L10 FeNi (#123), cobalt atom occupying an iron lattice site (Co_Fe), 1-in-16 replacement | r2SCAN | density of states within about 0.4 eV of the Fermi level 0.594 states/eV per atom | spin polarisation near the Fermi level -56.77 % | net spin moment of the cell 55.83 μB | largest spin moment on one atom 2.984 μB
AlB₂ (#191) | TPSS | density of states within about 0.4 eV of the Fermi level 0.138 states/eV per atom
MnCuGa (P63/mmc), Au substituting for Cu, 1 in 12 | PBEsol | density of states within about 0.4 eV of the Fermi level 0.579 states/eV per atom | spin polarisation near the Fermi level -31.54 % | net spin moment of the cell 34.71 μB | largest spin moment on one atom 2.990 μB
AuTi₃C (#221), neutral gold interstitial (Auᵢ), 40-atom host supercell | HSE06 | density of states within about 0.4 eV of the Fermi level 0.414 states/eV per atom
Sc₃Te₄ (#65) | r2SCAN | density of states within about 0.4 eV of the Fermi level 0.406 states/eV per atom
alpha-Ti, substitutional gold atom (Au_Ti), 1-in-36 replacement | HSE06 | density of states within about 0.4 eV of the Fermi level 0.704 states/eV per atom
Ni3Sn-type InNi₃, palladium atom occupying a nickel lattice site (Pd_Ni), 1-in-18 replacement | PBEsol | density of states within about 0.4 eV of the Fermi level 1.156 states/eV per atom | spin polarisation near the Fermi level -19.25 % | largest spin moment on one atom 0.204 μB
Nb₁₁AsTe₄ (#8) | PBEsol | density of states within about 0.4 eV of the Fermi level 0.605 states/eV per atom
Ti6O (C2/m) | HSE06 | density of states within about 0.4 eV of the Fermi level 0.511 states/eV per atom
cubic FeBaO₃ (#221) | HSE06 | density of states within about 0.4 eV of the Fermi level 0.091 states/eV per atom | largest spin moment on one atom 3.723 μB
ZnCuRhY₃Mg₃ (#143), zirconium atom occupying an yttrium lattice site (Zr_Y), 1-in-9 replacement | r2SCAN+SOC | density of states within about 0.4 eV of the Fermi level 0.738 states/eV per atom
AlPt₂Y₃Mg₃ (#157), hafnium atom occupying an yttrium lattice site (Hf_Y), 1-in-9 replacement | LDA | density of states within about 0.4 eV of the Fermi level 0.671 states/eV per atom
In₂Ni₂Ca (#139) | TM | density of states within about 0.4 eV of the Fermi level 0.639 states/eV per atom
TiTaC (R3m), Zr substituting for Ta (site 1 of 2), 1 in 8 | AM05 | density of states within about 0.4 eV of the Fermi level 0.652 states/eV per atom
Co₃FeSi₄ (#146), gallium atom occupying a silicon lattice site (Ga_Si) (next to 6 Co, 1 Fe and 6 Si), 1-in-16 replacement | HSE06 | density of states within about 0.4 eV of the Fermi level 0.122 states/eV per atom | spin polarisation near the Fermi level 96.74 % | net spin moment of the cell 11 μB | largest spin moment on one atom 0.953 μB
Ta4Nb2VC7 (R3m) | rev-vdW-DF2 | density of states within about 0.4 eV of the Fermi level 0.382 states/eV per atom